Calculated properties

Sn₂TeSe (Pm) / r2SCAN+rVV10 / mean absorption of a small sphere in water from 400 to 700 nm 11.6 μm² per μm³